Calculated properties

Formula  Space group  Case  Theory  Average distance from Tl to its 4 nearest neighbors [Å]
CsKTlGaPb₂  No. 25  1 + 1 superlattice  DFT-r2SCAN  3.077